ordered GaTe0.5Se0.5 (space group P63mc, hexagonal); DFT (LDA); hole mass (harmonic mean over directions) 0.127 m_e
MgPd2PtN3F3 (space group Pm, monoclinic); DFT-PBE; mean distance from Pt to its nearest neighbour 1.954 Å; mean distance from Pd to its nearest neighbour 1.889 Å
diamond cubic Si (space group Fd-3m), (111) surface, 12.6 Å film, hydrogen-capped; AM05; electron affinity 3.7 eV
α-tungsten silicide, (001) facet, film 15.7 angstroms in thickness; DFT-PBE; mean distance to the nearest neighbour 2.588 Å; distance between the film's outermost nuclei 14.32 Å; shortest distance between two atoms 2.556 Å